Computed values

IrPtGe2 (Pmc21), -2.4% biaxial strain in the (010) plane | GGA-PBE | volume per atom: 16.0 Å^3/atom
Co4GeSi3 (R3), -0.75% biaxial strain in the (0001) plane | GGA-PBE | volume per atom: 11.2 Å^3/atom
Ge2SeTe (P2_1/m), +2.4% shear strain between [010] and [100] | HSE06@PBE | computed minimum vertical band gap: 0.510 eV
beta-CuCl, +2% biaxial strain in the (0001) plane | GGA-PBE | strain perpendicular to the (0001) plane: -1.919 %
rock-salt TiN (Fm-3m) | MS2 | average Fermi velocity: 7.363 10⁵ m/s
PtSSe, 2D sheet | GGA-PBE | E_form: -0.38 eV/atom
HfNF (F-43m) | LDA | computed minimum vertical band gap: 4.045 eV
LiZnAuSn (F-43m), at 6 GPa | optB86b-vdW | volume per atom: 16.5 Å^3/atom
Cd3Tl (R-3m) | GGA-PBE (remark: doubtful) | average Fermi velocity: 10.13 10⁵ m/s
CsRbSnF6 (P3m1), +1% biaxial strain in the (10-10) plane | PET-MAD-S 1.6 (machine-learned potential) | energy difference ΔE with respect to the unstrained lattice: 0.456 meV atom⁻¹ | direction-averaged in-plane stress σ_ip (positive for tension): 0.431 GPa
Pb2Sn2Se3S (I4/mmm), at 1 GPa | GGA-PBE | volume per atom: 27.7 Å^3/atom
HfSn3O6 (P4/mmm) | GGA-PBEsol | crystal density: 7.727 g/cm³ | average nearest-neighbor distance ⟨d_NN⟩: 2.199 angstrom | length of lattice vector a: 4.089 angstrom | c-axis lattice parameter: 8.103 angstrom | average Hf-site bond length (6 nearest neighbors): 2.043 angstrom
Mg4SSeTe2 (P-42m), +1% biaxial strain in the (001) plane, other dimensions held | GGA-PBEsol | average nearest-neighbor distance ⟨d_NN⟩: 2.591 angstrom | minimum first-shell coordination distance d_min of Mg: 2.514 angstrom | distance from magnesium to the furthest atom in its first coordination sphere: 2.770 angstrom
SnSSe, sheet, +2% biaxial strain in its plane | GGA-PBEsol | IP: 6.31 eV
GeSb2S4 (R3m) | rev-vdW-DF2 | crystal density: 4.532 g/cm³ | average nearest-neighbor distance ⟨d_NN⟩: 2.661 angstrom | length of lattice vector a: 3.863 angstrom | c-axis lattice parameter: 37.79 angstrom | smallest separation between any germanium atom and another atom: 2.526 angstrom
TiSiO4 (P321) | MS2 (remark: doubtful: it includes the strain energy of another functional's geometry) | E_form: -2.82 eV/atom